Computed values

ωB97M-V/SMD//B3LYP-D4 gives the cleavage of the Si–N bond in the cluster model Si(SiH3)2(NH2)–NHSiH3 of silicon-rich nitride by the anion HF2⁻ in water (3 further explicit waters, etchant at 1 mol/L, associative path) (remark: this method missed its lab check) a free energy of the pre-reaction complex with respect to the isolated reactants at 25 °C of 27.9 kJ mol⁻¹, a relative Gibbs energy of intermediate 1 (adduct, 25 °C, separated reactants = 0) of -24.5 kJ mol⁻¹, a ΔG‡(TS2) with respect to the separated reactants for Si–F bond formation at 25 °C of 24.0 kJ mol⁻¹, a relative Gibbs energy of the adduct INT2 (25 °C, separated reactants as zero) of -6.3 kJ mol⁻¹, a Gibbs energy ΔG at 25 °C of the third intermediate (an adduct) referenced to infinitely separated reactants of 9.5 kJ mol⁻¹ and a fourth transition-state free energy with respect to infinitely separated reactants (hydrogen transfer, 25 °C) of 22.7 kJ mol⁻¹.
r²SCAN-D4/SMD//B3LYP-D4 predicts that Si-N bond breaking by H2O (aqueous, Si3N4 cluster model Si(NH2)2(OH)-NHSiH3) (2 further explicit waters, in pure water, associative path) (remark: this method missed its lab check) has a free energy of the pre-reaction complex with respect to the isolated reactants at 25 °C of 3.5 kJ mol⁻¹, a free energy of activation from the separated reactants to the first transition state at 25 °C (Si–O bond formation with 2 hydrogen transfers) of 44.2 kJ mol⁻¹, a relative Gibbs energy of intermediate 1 (adduct, 25 °C, separated reactants = 0) of -13.4 kJ mol⁻¹, a G_rel of the 2nd TS (H transfer, 25 °C, reference: reactants at infinite separation) of 15.8 kJ mol⁻¹, a relative Gibbs energy of the adduct INT2 (25 °C, separated reactants as zero) of 19.7 kJ mol⁻¹ and a Gibbs energy ΔG at 25 °C of the third intermediate (an adduct) referenced to infinitely separated reactants of 7.3 kJ mol⁻¹.
PBE0-D3(BJ)/SMD//B3LYP-D4 predicts that HF2⁻-mediated Si–Ge bond breaking with NH4⁺ participation in the SiGe model compound Si(GeH3)2(OH)-GeH3 in water (3 further explicit waters, etchant at 1 mol/L, its parts already together, associative path) (remark: this method missed its lab check) has a free energy of the pre-reaction complex with respect to the isolated reactants at 25 °C of 12.1 kJ mol⁻¹, a G_rel of the 1st TS (forming Si–F bond, 25 °C, zero at separated reactants) of 62.6 kJ mol⁻¹, a relative Gibbs energy of intermediate 1 (adduct, 25 °C, separated reactants = 0) of 44.8 kJ mol⁻¹, a G(INT2) − G(separated reactants) at 25 °C (bond broken, new group on the center) of 50.5 kJ mol⁻¹, a Gibbs free energy change at 25 °C from the separated reactants to the third transition state (2 H transfers) of 51.8 kJ mol⁻¹ and a ΔG of the product complex vs. separated reactants (25 °C) of -51.5 kJ mol⁻¹.
ωB97M-V/C-PCM//B3LYP-D4 gives the reaction Ga(OH)2(H2O)-NHGa(OH)2(H2O) + CH3COOH (aq, Ga-N cleavage, GaN cluster model) (3 further explicit waters, etchant at 1 mol/L, a path on which the metal first binds the new group) (remark: this method missed its lab check; includes the metal's uptake of water; the metal may hold too few waters; forms with a further bridge, which can be much lower, were left out) a free energy of the pre-reaction complex with respect to the isolated reactants at 25 °C of -1.3 kJ mol⁻¹ and a relative Gibbs energy ΔG of the intermediate (bond uncleaved, incoming non-water group bound to the metal, 25 °C, separated reactants as zero) of -28.0 kJ mol⁻¹.
PBE0-D3(BJ)/SMD//B3LYP-D4 predicts that the aqueous Si(OSiH3)(OH)2-OSiH3 + OH⁻ reaction (Si–O cleavage, SiO2 cluster model) (2 further explicit waters, etchant at 1 mol/L, associative path) (remark: this method missed its lab check) has a free energy of the pre-reaction complex with respect to the isolated reactants at 25 °C of -28.8 kJ mol⁻¹, a ΔG at 25 °C from the separated reactants to the first transition state (Si–O bond formation with hydrogen transfer) of 32.6 kJ mol⁻¹, a G(adduct intermediate) − G(separated reactants) at 25 °C of -2.8 kJ mol⁻¹, a Gibbs free energy of TS2 (Si–O bond cleavage) relative to the separated reactants at 25 °C of 22.8 kJ mol⁻¹ and a ΔG of the product complex vs. separated reactants (25 °C) of -28.8 kJ mol⁻¹.
DLPNO-CCSD(T)/CBS//B3LYP-D4 plus ωB97M-V/SMD solvation gives the oxidation of the Si-H bond of SiF3-H by H2O2 in aqueous HF (3 further explicit waters, etchant at 1 mol/L, its parts already together, multistep oxidation) (remark: this method missed its lab check) a free energy of the pre-reaction complex with respect to the isolated reactants at 25 °C of 29.0 kJ mol⁻¹, a ΔG at 25 °C from the separated reactants to the first transition state (Si–O bond formation with hydrogen transfer) of 41.8 kJ mol⁻¹, a G(adduct intermediate) − G(separated reactants) at 25 °C of 33.9 kJ mol⁻¹, a free energy of the second transition state (formation of the H-O bond with cleavage of the Si-H and O-O bonds) with respect to the isolated reactants at 25 °C of 81.5 kJ mol⁻¹ and a ΔG of the product complex vs. separated reactants (25 °C) of -484.5 kJ mol⁻¹.
ωB97M-V/SMD//B3LYP-D4 predicts that the aqueous cleavage of the Si-O bond of SiF3-OSiH3 (a cluster model of SiO2) by water (6 further explicit waters, in pure water, associative path) (remark: this method missed its lab check) has a free energy of the pre-reaction complex with respect to the isolated reactants at 25 °C of 22.7 kJ mol⁻¹, a relative Gibbs energy of intermediate 1 (adduct, 25 °C, separated reactants = 0) of 3.1 kJ mol⁻¹, a G_rel of the 2nd TS (H transfer, 25 °C, reference: reactants at infinite separation) of 3.5 kJ mol⁻¹, a relative Gibbs energy of the adduct INT2 (25 °C, separated reactants as zero) of -0.7 kJ mol⁻¹ and a ΔG of the product complex vs. separated reactants (25 °C) of 9.7 kJ mol⁻¹.
DLPNO-CCSD(T)/CBS//B3LYP-D4 plus ωB97M-V/SMD solvation gives the cleavage of the Si–N bond of the silicon nitride cluster model Si(OH)3-NHSiH3 by HF in aqueous solution (2 further explicit waters, etchant at 1 mol/L, associative path) (remark: this method missed its lab check) a free energy of the pre-reaction complex with respect to the isolated reactants at 25 °C of 26.9 kJ mol⁻¹, a G_rel of the 1st TS (forming Si–F bond, 25 °C, zero at separated reactants) of 65.6 kJ mol⁻¹, a G(adduct intermediate) − G(separated reactants) at 25 °C of -10.8 kJ mol⁻¹, a Gibbs free energy of TS2 (Si–N bond cleavage) relative to the separated reactants at 25 °C of 2.9 kJ mol⁻¹ and a ΔG of the product complex vs. separated reactants (25 °C) of -35.5 kJ mol⁻¹.